DFT results

We ran r²SCAN+rVV10 on rescaled r²SCAN geometries on N trapped at a vacancy of Ti in TiAl (P4/mmm) (2 Al and 3 Ti around N, counting Ti vacancy formation relative to pure Ti, N supplied by NH3 with loss of H2) (remark: not checked against measurements; run without spin, though r2SCAN would give the crystal moments; a site further from the vacancy may bind it more) and found that its solution energy without ZPE correction is 0.67 eV and its solution energy including r2SCAN zero-point energy is 0.25 eV.

When interstitial O in beta-Si3N4 (P63/m) (neutral) is calculated with HSE06 (partly with r²SCAN force constants) + T-matrix (remark: not checked against measurements; this method makes the pure crystal's conductivity far too high), the resonance frequency for phonon scattering is 5.4 THz.

We ran r²SCAN + Boltzmann transport with electron-phonon scattering on B1 LaSb (remark: this method missed its lab check; without dispersion, so weakly bound layers or chains may lie too far apart; its Fermi surface is small, so slight doping could change this greatly; may not be converged) and found that its phonon-limited electrical resistivity at 295 K is 120 μΩ cm and its phonon-limited electron mean free path at 295 K, calculated as ρλ divided by the phonon-limited resistivity is 25.3 nm.

When tricarbonyl(trimethylenemethane)ruthenium adsorbed on a full inhibitor layer of aniline (bound by aniline → C6H6N* + ½ H2; 4.5 per nm²) on bare TiN(100) slab (surface cell area 1.78 nm², p = 10 Pa) is calculated with transition-state theory on rev-vdW-DF2//r²SCAN+rVV10 (remark: not checked against measurements; its electronic state is in doubt; with estimated vibrations), the log₁₀ of the equilibrium fractional surface coverage of the undissociated molecule at 250 °C, reactions excluded is -11.1.

We ran harmonic transition-state theory on r²SCAN+rVV10//rev-vdW-DF2 on the loss of one Cl atom from adsorbed MoCl5 to the Mo(110) surface, leaving MoCl4* and Cl*, at a C2H5 precoverage of 3.6 per nm² (in-plane cell area 1.12 nm²) (remark: the same calculation in rev-vdW-DF2 missed its lab check on clean surfaces' barriers; only an estimate, as no saddle converged; may be too fast, as any rise to the separated fragments isn't counted; further bonds break past the saddle) and found that its base-10 logarithm of the reaction probability per incident gas molecule at 300 °C, if not blocked by the layer is 0.0.

We ran HSE06 ΔSCF on r²SCAN geometries on a Ga atom (neighbours O at 1.92, 1.94, 1.98 and 2.02 Å; H at 1.58 Å; nearest metal Ga at 3.00 Å; 1.58 Å from the defect) at interstitial H (charge -1; as H on metal; nearest metals Ga at 1.6 Å, Ga at 2.5 Å, Ga at 2.6 Å, Ga at 2.8 Å and Ga at 3.7 Å) in glassy Ga2O3 (remark: not checked against measurements; a learned potential made the glass; usually not the lowest form at this charge; includes a lasting rearrangement of the glass; without the cell's charged background, about 0.2 eV higher per unit of positive charge) and found that its Ga 2p chemical shift in binding energy, referenced to the average of all Ga sites in the defect-free film is -0.53 eV.

When the reaction SiMe2Cl2 → SiC2H6* + Cl* + Cl* (SiMe2Cl2 = dichlorodimethylsilane) on clean Ru(0001) surface (A = 1.01 nm² per cell) is calculated with r²SCAN+rVV10 (remark: not checked against measurements), the ΔE_rxn (separated reactants → adsorbed products, surface annealed) is -3.36 eV.

We ran HSE on interstitial Si in InAl7N8 (Cm) (an ordered alloy) (remark: a lower state may be missing; the guest may have taken a host atom's site; not converged with the cell's size; the host's gap may be too narrow; this method missed its lab check) and found that its (2+/4+) CTL above the VBM is 2.62 eV and its (2+/4+) CTL below the CBM is 1.93 eV.

We ran r²SCAN on B on C's site at the threading edge (a-type) dislocation in SiC (P63mc) (4H polytype, b = 1/3⟨11-20⟩, line direction [0001], slip plane (1-100), lowest-energy core found, defect spacing 10.1 Å along the line) (remark: not checked against measurements) and found that its Fermi level above the bulk VBM at which the defect at the core changes between charge states +1 and 0 is 0.95 eV and its ε(0/-1) − E_VBM in the bulk is 0.35 eV.

When an O atom (bonded to 4 In; 3.28 Å from the defect) at an O vacancy (charge 0; the missing O was bonded to 4 In; nearest metals In at 1.5 Å, In at 2.1 Å, In at 2.2 Å, In at 2.6 Å and Zn at 3.7 Å) in amorphous In-Ga-Zn oxide (In:Ga:Zn = 5:1:6) is calculated with r²SCAN (remark: such values missed their lab check; a learned potential made the glass), the ¹⁷O quadrupolar coupling constant C_Q is 1.66 MHz and the quadrupole asymmetry parameter η is 0.75.

When Pt on Hf's site in HfZrO4 (Pc) (net spin 0 μB at charge -2 and 1 μB at charge -3, in a metastable form at charge -3) is calculated with DD-r²SCAN (remark: one charge is never the lowest (negative U)), the (3−/2−) CTL above the VBM is 5.12 eV and the (3−/2−) CTL below the CBM is 1.22 eV.

When Fe on Mo's site in MoSi2 (I4/mmm) is calculated with GGA-PBEsol, the m_loc(Fe defect), sign relative to the total moment of the cell is 1.15 Bohr magnetons.

When an In atom (neighbours O at 2.02, 2.05, 2.08, 2.32 and 2.33 Å; nearest metal Ga at 3.13 Å; 5.38 Å from the defect) at an O vacancy (charge +1; the missing O was bonded to 1 Ga and 2 Zn; nearest metals Zn at 1.8 Å, Zn at 2.6 Å, Ga at 3.5 Å, Zn at 3.6 Å and Zn at 3.6 Å) in amorphous InGaZnO4 is calculated with r²SCAN (remark: a learned potential made the glass; it may ionize in a larger cell; this form is never the stable one in HSE06), the spin-up minus spin-down s-electron count in the atomic PAW sphere is 0.001 electrons, the p-electron spin moment of the atom within its PAW sphere is 0.000 electrons and the net spin of d character in the atom's projector augmented-wave sphere is 0.000 electrons.

We ran r²SCAN on the (121) twin boundary in C54 TiSi2 (with a the shortest axis and c the longest) and found that its d_min(Si-Si) is 2.34 angstrom, its nearest-neighbor Si-Ti distance (shortest) is 2.43 angstrom and its d_min(Ti-Ti) is 2.94 angstrom.

When wurtzite GaN doped with 8.33% In on the cation sites ((0001) film, in-plane biaxial strain +3%, a single quasi-random Ga44In4N48 configuration) is calculated with r²SCAN (remark: not checked against measurements), the c-axis longitudinal speed of sound under open-circuit conditions is 7.48 km s⁻¹.

When a Ga atom (bonded to 4 O; 3.38 Å from the defect) at interstitial H (charge -1; as a hydroxyl; nearest metals In at 2.6 Å, In at 2.7 Å, In at 3.0 Å, Zn at 3.0 Å and In at 3.2 Å) in amorphous In-Ga-Zn-O (In:Ga:Zn = 4:2:3) is calculated with r²SCAN (remark: not checked against measurements; a learned potential made the glass; metals trap two of the electrons, and in HSE06 such forms are almost never as stable as charge +1; without the cell's charged background, about 0.2 eV higher per unit of positive charge; with the core hole its sign may differ), the initial-state Ga 1s binding energy relative to the average for gallium in the defect-free film is -0.41 eV and the initial-state chemical shift of the Ga 1s XPS binding energy from the same atom's defect-free value is 0.12 eV.

We ran GGA-PBEsol on wurtzite Al0.75Sc0.25N with O on 12.5% of the anion sites and compensating vacancies on 4.17% of the cation sites (stress-free, one quasi-random Al34Sc12N42O6 cell, single domain) (remark: not checked against measurements) and found that its stiffness tensor element c11 is 287 GPa, its stiffness tensor element c12 is 137 GPa, its stiffness tensor element c13 is 115 GPa, its stiffness tensor element c33 is 214 GPa and its stiffness tensor element c44 is 92 GPa.

When the reaction SiH3CH3(g) → SiH3* + CH3* (dissociative adsorption) at the two atoms of one dimer (bare Si and bare Si) on otherwise H-covered Si(001)-2×1 (2.36 nm² cell) is calculated with HSE06-D3(BJ)//r²SCAN+rVV10 (remark: not checked against measurements), the energy of adsorption before reaction, with negative values for bound states is -0.61 eV and the reaction energy relative to the separated reactants is -2.49 eV.

We ran B2GP-PLYP-D3(BJ)//ωB97X-D3(BJ) on the gas-phase dissociative ionization e⁻ + SnCp(OH) → SnCp + OH⁺ + 2 e⁻ (remark: not checked against measurements) and found that its thermochemical onset at 0 K is 16.95 eV.

We ran transition-state theory on RPBE//r²SCAN+rVV10 on the etch step CHF3(g) → CHF2 (on 1 Pt) + F (on 1 Pt) (CHF3 breaking its C-F bond) on clean Pt(111) surface (surface area of 1.07 nm² per cell) (remark: not checked against measurements; its electronic state is in doubt) and found that its log10 of the rate in s⁻¹ at which a free site reacts over the barrier with the gas at 1 Torr, 25 °C is -40.9, its log10 of the rate in s⁻¹ at which a free site reacts over the barrier with the gas at 1 Torr, 250 °C is -22.1 and its log10 of the rate in s⁻¹ at which a free site reacts over the barrier with the gas at 1 Torr, 600 °C is -11.8.

When Y on Al's site paired with one Al vacancy in Al3Y (P63/mmc) is calculated with r²SCAN + transition-state theory with r²SCAN vibrations (remark: this method missed its lab check on diffusion in compounds), the log₁₀ of the defect's own diffusivity parallel to c (cm²/s, not multiplied by defect concentration) at 300 °C is -15.3.

We ran r²SCAN+rVV10 on one Sn atom on a free-standing octahedral (1T) HfSe2 monolayer missing one Se atom from its upper face (adsorbed from above) (remark: this method missed its lab check) and found that its z − z_mid, with z_mid the mid-plane of the sheet is 2.44 angstrom.

When rhombohedral B13C2 (after r2SCAN structural relaxation) is calculated with LAK + Boltzmann transport with a constant mean free path (remark: the same calculation in r2SCAN missed its lab check), the ordinary low-field Hall coefficient R_H for B ∥ a at 295 K (negative for electrons) is 1.25 ×10⁻¹⁰ m³/C, the low-field ordinary Hall coefficient R_H at 295 K for B ∥ c is 2.09 ×10⁻¹⁰ m³/C and the directional mean of the ordinary Hall coefficient for ω_cτ ≪ 1 at 295 K (R_H < 0 for electrons) is 1.53 ×10⁻¹⁰ m³/C.

We ran CCSD(T)//ωB97X-D3(BJ) on the dissociative attachment process e + ReO3Br → Br + ReO3⁻ in the gas phase (remark: not checked against measurements; some of this molecule's thresholds have a large triples correction) and found that its thermochemical onset at 0 K is 0.06 eV.

We ran B2GP-PLYP-D3(BJ)//ωB97X-D3(BJ) on the gas-phase dissociative ionization e⁻ + CHF2CH2 → CHF2CH + H⁺ + 2 e⁻ (parent molecule: 2,2-difluoroethyl radical) (remark: not checked against measurements) and found that its thermochemical onset at 0 K is 18.26 eV.

When a Cl atom (in Cl4Ta; bonded to Ta; accepting an H bond from O; one of 4 alike) of the adsorbed product of the step O-H* + TaCl5 → O-TaCl4* + HCl on hydroxylated α-Al2O3(0001), with 15.3 bridging OH per nm² (coverage 0.73 per nm²) is calculated with PBEsol ΔSCF on r²SCAN+rVV10 geometries (remark: its lab check passed, but had no case like this; the product may have lower forms), the binding energy E_b of the chlorine 2p3/2 level with respect to the vacuum level of the surface without adsorbates (calibrated to one measured line) is 202.49 eV.

We ran HSE06 on r²SCAN geometries on a Zn atom (neighbours O at 1.96, 1.98, 1.99 and 2.05 Å; nearest metal Zn at 2.86 Å; 3.84 Å from the defect) at interstitial H (charge 0; as H on metal; nearest metals Zn at 1.9 Å, Zn at 2.2 Å, Zn at 2.7 Å, Zn at 2.7 Å and Zn at 2.9 Å) in In-Zn-O in the amorphous phase (In:Zn at. ratio 1:3) (remark: a learned potential made the glass; the isotropic part lacks core polarization; this form is never the stable one in HSE06) and found that its Fermi contact term a_iso for ⁶⁷Zn is 0.9 MHz, its principal ⁶⁷Zn hyperfine coupling constant of smallest magnitude is 0.0 MHz, its ⁶⁷Zn HFC tensor principal value of intermediate magnitude is -0.3 MHz and its ⁶⁷Zn hyperfine principal value (largest in magnitude) is 2.9 MHz.

When gaseous Sn(SH)3⁺ (singlet, cation of: tris(sulfanyl)tin) is calculated with ωB97X-D3(BJ), the distance between the central Sn atom and a coordinating S atom is 2.302 angstrom and the S–Sn–S angle is 120 °.

We ran r²SCAN on polar orthorhombic (Pca21) Hf0.5Zr0.5O2 with Er on 6.25% of the cation sites and compensating vacancies on 1.56% of the O sites ((111) film at -2% biaxial strain, one quasi-random Hf15Zr15Er2O63 cell, single domain, axis 1 the long one and 3 along the polarization as counted from fluorite) (remark: not checked against measurements) and found that its effective d33 of a film clamped by its substrate, along the film normal is -3.48 pm/V.

When aqueous [VO(H2O2)(O2)(H2O)3]⁺ (pentagonal bipyramidal, singlet, ligand bound by 2 O and 1 OH, protonated at O and coordinated O; ligand, in any protonation state: peroxide) is calculated with ωB97M-V/SMD//B3LYP-D4 with 12 explicit outer waters, the total intrinsic atomic orbital (IAO) charge on the outer waters is 0.58 e.

When (cyclopentadienyl)tris(dimethylamido)hafnium adsorbed on a full inhibitor layer of butanoic acid (bound by nPrCOOH → C4H7O* + O* + ½ H2; 4.0 per nm²) on clean W(110) surface (surface cell area 1.48 nm², p = 10 Pa) is calculated with transition-state theory on r²SCAN+rVV10 (remark: not checked against measurements; with estimated vibrations), the log₁₀ of the equilibrium fractional surface coverage of the undissociated molecule at 250 °C, reactions excluded is -6.1.

We ran transition-state theory on ωB97M-V//r²SCAN+rVV10 on H2O adsorbed on a full inhibitor layer of pyrrole (bound by pyrrole + OH* → C4H4N* + H2O; 3.3 per nm²) on amorphous HfO2 with 6.7 OH/nm² (A = 1.19 nm² per cell) (remark: r2SCAN+rVV10 missed its lab check on layers' densities and losses; one patch of a glass that a learned potential made) and found that its Arrhenius E_des for intact molecular desorption at 250 °C is 0.99 eV, its log10 of the rate coefficient for molecular desorption in s⁻¹ at 150 °C is 4.5, its log10 of the rate coefficient for molecular desorption in s⁻¹ at 250 °C is 6.8, its log10 of the rate coefficient for molecular desorption in s⁻¹ at 350 °C is 8.3 and its log10 of the rate coefficient for molecular desorption in s⁻¹ at 450 °C is 9.4.